Cl_i in a-In-Ga-O (In:Ga = 1:5); r2SCAN meta-GGA (remark: a learned potential made the glass; not checked against measurements; a lower hop is often missed; one hop doesn't show how mobile it is); σ_site of the lowest single-jump barrier for Cl migration, charge -1 0.71 eV
interstitial F in amorphous Ga-Zn oxide (Ga:Zn = 1:5); HISS (remark: a learned potential made the glass; not checked against measurements; a lower hop is often missed; one hop doesn't show how mobile it is); σ_site of the lowest single-jump barrier for F migration, charge -1 0.35 eV
oxygen vacancy in amorphous In–Nb–O (In:Nb = 5:1); HSE06 hybrid DFT (remark: a learned potential made the glass; not checked against measurements); inter-site standard deviation of the lowest single-step vacancy migration energy, charge +2 0.29 eV
amorphous Ga2O3 containing an O_i defect; HISS (remark: a learned potential made the glass; not checked against measurements; it may sooner change its charge at most sites; a lower hop is often missed); standard deviation over sites of the lowest single-hop barrier (charge 0, the O-O bond passes to another pair of O) 0.29 eV
an O vacancy in amorphous In-Sn-Zn oxide (In:Sn:Zn = 4:1:1); HISS (remark: a learned potential made the glass; not checked against measurements; only 5 of 24 sites gave a value; in r2SCAN it would probably ionise first at most sites; a larger cell would probably lower r2SCAN's barrier at most sites); inter-site standard deviation of the lowest single-step vacancy migration energy, charge 0 0.69 eV
one H atom captured in an O vacancy in a-InWZnO_x (In:W:Zn = 3:1:2); HSE06 (relaxed in HSE06) (remark: a learned potential made the glass; not checked against measurements); inter-site standard deviation of the lowest single-step barrier, metal-bound H to hydroxyl, charge +1 0.21 eV; SD over sites of the lowest one-hop barrier, H moving among the metal atoms, q = +1 0.38 eV
H_i in a-In-La-O (In:La = 5:1); DD-PBE0 (remark: a learned potential made the glass; not checked against measurements; a larger cell would probably lower r2SCAN's barrier at some sites); inter-site standard deviation of the lowest single-step barrier, metal-bound H to hydroxyl, charge -1 0.40 eV
O_i in a-Ga-Zn-O (Ga:Zn = 1:2); r2SCAN meta-GGA (remark: a learned potential made the glass; not checked against measurements; it may sooner change its charge at most sites; a lower hop is often missed); standard deviation over sites of the lowest single-hop barrier (charge 0, the O-O bond passes to another pair of O) 0.31 eV
O_i in a-In-Ga-O (In:Ga = 1:2); HSE06 (relaxed in HSE06) (remark: a learned potential made the glass; not checked against measurements; it may sooner change its charge at some sites; a lower hop is often missed); standard deviation over sites of the lowest single-hop barrier (charge -2, the spare oxide ion moves on) 0.31 eV
vacant O site in amorphous In–Si–Zn oxide (In:Si:Zn = 3:1:2); DD-PBE0 (remark: a learned potential made the glass; not checked against measurements; in r2SCAN it would probably ionise first at most sites; a larger cell would probably lower r2SCAN's barrier at most sites); inter-site standard deviation of the lowest single-step vacancy migration energy, charge 0 0.78 eV
interstitial hydrogen in amorphous indium gallium magnesium oxide (In:Ga:Mg = 1:1:1); HSE06 (relaxed in HSE06) (remark: a learned potential made the glass; not checked against measurements; in r2SCAN it would probably ionise first at some sites); SD over sites of the lowest one-hop barrier, H moving among the metal atoms, q = -1 0.31 eV
F_O in amorphous Ga-Zn oxide (Ga:Zn = 5:1); DD-PBE0 (remark: a learned potential made the glass; not checked against measurements; a lower hop is often missed; one hop doesn't show how mobile it is); σ_site of the lowest single-jump barrier for F migration, charge +1 0.60 eV